Computed values

Crystal & Space group & System & Method & Exothermicity of the CO2 uptake reaction [eV per molecule] & First-step CO2 uptake by mass [%] \\
\hline
strontium magnesium niobate & No. 165 & species: CO2 & r²SCAN & 1.37 & 16.0 \\